Simulation summary

Within r2SCAN meta-GGA, P at the O position in monoclinic HfO₂ (P2₁/c) (threefold O site, charge +1, P relaxed off the site, like an interstitial beside a vacancy) is found to have a P self-force constant along the softest principal axis of 10.6 eV/Å², a middle eigenvalue of the on-site force-constant matrix of P of 14.5 eV/Å² and an on-site force constant of P along the stiffest direction of 27.2 eV/Å².